With DFT-PBEsol, we obtain for GaZnAgSe3 (Cm) (remark: doubtful: the gap is so narrow that the bands may be crossed or inverted) a calculated lowest direct bandgap of 0.051 eV.
Calculations on PbBa2S3 (P-3m1) with WC yield an average electron effective mass of 0.34 m₀.
With DFT-PBEsol, we obtain for LiNi2IO6 (R3) (remark: without LO-TO splitting) a highest optical phonon frequency at Γ of 589 cm^-1.
With MACE-MPA-0 (machine-learned potential), we obtain for Ti4CO (P2/m) (at the lattice parameters of Zr4CO) a frequency of the lowest Γ-point optical mode (negative values denote imaginary frequencies) of 127.7 cm^-1.